DFT results

At the BEEF-vdW level, Al₅Sb₃As₂ [Cm, No. 8] shows a volume of 27.6 Å³ per atom. At the DFT (r2SCAN) level, ScInAl₂N₄ [R3m, No. 160] (+1.5% biaxial strain in the (0001) plane) shows a volume of 10.4 Å³ per atom.